## Na2HgNiF6 [P2_1/c, no. 14]
r2SCAN+U results
antiferromagnetic-to-paramagnetic transition temperature: 3.0 K
magnetic ordering temperature in the mean-field approximation: 5.3 K
θCW: -8.4 K
total magnon bandwidth W_mag: 2.0 meV
maximum magnon velocity: 1.2 km/s